DFT results

the gas-phase reaction TiMe(NMe2)3 → Ti(NMe2)3 + Me / PBE0-D3(BJ) / Ti-L bond length in the reactant (L = leaving ligand, bound through C): 2.110 angstrom / total Wiberg-Mayer bond order to the leaving ligand: 0.78 / reciprocal of the compliance constant of the bond that breaks: 176 N/m / atoms-in-molecules (AIM) charge on the leaving ligand in the reactant: -0.55 e / vertical bond dissociation energy, electronic energy only: 332 kJ/mol